First-principles data

With PBEsol ΔSCF on r2SCAN+rVV10 geometries, we obtain for a C atom (bonded to 2 H and 2 C; C-C 1.53 to 1.54 Å) of intact adsorbed BuPO3H2 on clean Mo(110) surface (coverage = 0.65/nm2) (remark: not checked against measurements) a core-level C 1s binding-energy shift (relative to C bonded to 2 H and 2 C in gaseous BuPO3H2, 1.52 and 1.53 Å from its heavy neighbours, after adding the adsorbate-free surface's work function) of -0.31 eV.
With PBEsol ΔSCF on r2SCAN+rVV10 geometries, we obtain for a C atom (bonded to 3 H and Al, and to Hf of the surface) of intact adsorbed AlMe3 on bare m-HfO2(-111) surface (coverage = 0.76/nm2) (remark: not checked against measurements) a C 1s XPS chemical shift vs. gas-phase Al(CH3)3 (its C bonded to 3 H and Al) of -0.84 eV.
With PBEsol ΔSCF on r2SCAN+rVV10 geometries, we obtain for a C atom (in a molecule with no bond to the surface; bonded to 3 H and C) of intact adsorbed (1,5-cyclooctadiene)(ethylcyclopentadienyl)iridium on α-cristobalite SiO2(101) with 4.9 single silanols per nm² (coverage 0.61 per nm²) (remark: not checked against measurements) a core-level C 1s binding-energy shift (relative to C bonded to 3 H and C in gaseous Ir(EtCp)(cod)) of 0.08 eV.
Calculations on a C atom (in a molecule with no bond to the surface; bonded to 2 H and 2 C; one of 2 alike) of intact adsorbed BuOH on hydroxylated α-Al2O3(0001) termination with 15.3 μ-OH/nm² (coverage = 0.73/nm2) with PBEsol ΔSCF on r2SCAN+rVV10 geometries (remark: not checked against measurements) yield a core-level C 1s binding-energy shift (relative to C bonded to 2 H and 2 C in gaseous BuOH, a mean over 2 such atoms) of -0.94 eV.
With HSE06 ΔSCF on r2SCAN+rVV10 geometries, we obtain for a C atom (bonded to 3 H and C; one of 2 alike) of intact adsorbed iPrOH on clean amorphous InGaZnO4 surface (coverage = 0.86/nm2) (remark: not checked against measurements; one small patch, and a learned potential made the glass) a carbon 1s binding-energy shift relative to gas-phase (CH3)2CHOH C bonded to 3 H and C, averaged over 2 such atoms of 0.04 eV.
Calculations on a C atom (in C11H24N3Zr; bonded to H, 2 C and Zr; one of 5 alike) of reacted ZrCp(NMe2)3 (turned into C11H24N3Zr (with H from the slab, on O)) on β-Si3N4 (0001) facet functionalized with OH at 6.0/nm² and NH at 6.0/nm² (coverage = 0.67/nm2) with PBEsol ΔSCF on r2SCAN+rVV10 geometries (remark: not checked against measurements; the surface is metastable, as it has a lower form; other products may be lower) yield a C 1s ΔBE relative to C bonded to H, 2 C and Zr in gaseous CpZr(NMe2)3 of -0.05 eV.
Calculations on the Al-P pair (AlSi–PC) in 4H-carborundum (4H polytype, charge 0, on the C site with 4 Si at 1.89 Å and the Si site with 4 C at 1.88 to 1.89 Å, atom: C with 3 Si at 1.85 Å and 1 Al at 1.94 Å, 1.9 Å from the defect) with r2SCAN ΔSCF (remark: such values missed their lab check) yield a C 1s binding energy shift with respect to the corresponding site in the pristine bulk of -0.68 eV, a C 1s XPS chemical shift vs. the mean of all carbon sites in the defect-free crystal of -0.70 eV, a C 1s BE shift due to initial-state effects, relative to the same lattice site in the pristine bulk of -0.69 eV and a final-state relaxation contribution to the C 1s BE shift from the perfect-lattice value at the same site of 0.01 eV.
Calculations on a C atom (bonded to 3 H and N; one of 8 alike) of intact adsorbed Hf(NMe2)4 on hydroxylated monoclinic ZrO2(-111), with 4.5 bridging OH per nm² (coverage 0.75 per nm²) with PBEsol ΔSCF on r2SCAN+rVV10 geometries (remark: not checked against measurements; a bond of the surface opens) yield a C 1s CLS referenced to C bonded to 3 H and N in free Hf(NMe2)4, average of 8 like atoms of -1.07 eV.
With PBEsol ΔSCF on r2SCAN+rVV10 geometries, we obtain for a C atom (bonded to H and 2 C, and to C of the surface; one of 3 alike) of intact adsorbed pyridine on unpassivated diamond (100) 2×1 with symmetric dimers (coverage = 0.99/nm2) (remark: not checked against measurements) a C 1s core-level shift with respect to C with H and 2 C neighbors in free pyridine, mean over 3 such atoms of -0.29 eV.
With r2SCAN ΔSCF on r2SCAN+rVV10 geometries, we obtain for a C atom (bonded to 3 C and Ru) of intact adsorbed Ru(EtCp)2 on clean Rh(111) surface (coverage = 1.01/nm2) (remark: not checked against measurements; partly dissociated, with a bond stretched by over 18%; a charge-transfer final state, so the main line may lie higher) a core-level C 1s binding-energy shift (relative to C bonded to 3 C and Ru in gaseous Ru(EtCp)2, after adding the adsorbate-free surface's work function) of -0.12 eV and a final-state (screening) part of the C 1s shift (relative to C bonded to 3 C and Ru in gaseous Ru(EtCp)2, after adding the adsorbate-free surface's work function) of -2.22 eV.
Calculations on a C atom (in C2H6Al; bonded to 3 H and Al; one of 2 alike) of the adsorbed product of the step AlMe3 → AlMe2* + Me* on bare Ag(111) (coverage 0.87 per nm²) with r2SCAN ΔSCF on r2SCAN+rVV10 geometries (remark: not checked against measurements; the product may have lower forms) yield a C 1s CLS (reference: C bonded to 3 H and Al in TMAl gas, WF of the adsorbate-free surface added) of -1.79 eV, an initial-state part of the C 1s shift (relative to C bonded to 3 H and Al in gaseous AlMe3, after adding the adsorbate-free surface's work function) of 0.49 eV and a final-state (screening) part of the C 1s shift (relative to C bonded to 3 H and Al in gaseous AlMe3, after adding the adsorbate-free surface's work function) of -2.28 eV.
Calculations on a C atom (bonded to 4 Si at 1.83 to 2.18 Å; 3.1 Å from the defect's centre; 1.3 Å into the 4H-SiC from the interface at the Si face (0001) of 4H-SiC) at a C vacancy (charge -2; 3.8 Å into the 4H-SiC from the interface at the Si face (0001) of 4H-SiC) in a stack of SiO2/4H-SiC (polar faces) with PBEsol ΔSCF on HSE06 geometries (remark: atoms' shifts narrowly missed their lab check; one small model of the interface) yield a C 1s chemical shift relative to the same atom in the absence of the defect of -1.35 eV, an initial-state C 1s binding energy shift relative to the same atom in the defect-free structure of -1.15 eV and a final-state component of the C 1s CLS vs. the same atom in the defect-free cell of -0.20 eV.